## Cu<sub>3</sub>Si (P6<sub>3</sub>/mmc)
DFT-PBEsol results
energy of formation: -0.11 eV/atom
expt.: Cu3Si (phase not stated): formation enthalpy = -13.6 kJ/mol, or -0.0352 eV/atom

## VPt<sub>4</sub>Pd<sub>2</sub> (C2/m)
DFT-r2SCAN results
energy of formation: -0.27 eV/atom

## CaSbO4 (P-1)
DFT-r2SCAN results
energy of formation: -2.05 eV/atom

## KRbSn<sub>2</sub>S<sub>3</sub> (R-3m)
DFT-HSE06 results
energy of formation: -0.75 eV/atom

## ZnHg2SSe2 (Cmc21)
DFT-PBEsol results
energy of formation: -0.36 eV/atom

## ordered InSe<sub>0.25</sub>S<sub>0.75</sub> (P1)
r2SCAN+D3(BJ) results
energy of formation: -0.72 eV/atom

## Hf<sub>3</sub>Cu<sub>4</sub>SiGe (P-6)
rSCAN results
remark: doubtful: it includes the strain energy of another functional's geometry
energy of formation: -0.50 eV/atom

## Zr<sub>2</sub>VSe<sub>6</sub> (R-3)
MS-B86bl results
remark: doubtful: it includes the strain energy of another functional's geometry
energy of formation: -1.05 eV/atom

## In7Te10 (R32)
r2SCAN+rVV10 results
remark: doubtful: it includes the strain energy of another functional's geometry
energy of formation: -0.42 eV/atom

## beta′-Mg<sub>9</sub>Si<sub>5</sub>
DFT-HSE06 results
energy of formation: -0.13 eV/atom

## M'-LuTaO4 (P2/c)
DFT-PBEsol results
energy of formation: -3.32 eV/atom

## Co<sub>4</sub>PdPt<sub>2</sub>Mn<sub>2</sub> (C2/m)
DFT-r2SCAN results
remark: doubtful: it includes the strain energy of another functional's geometry
energy of formation: -0.14 eV/atom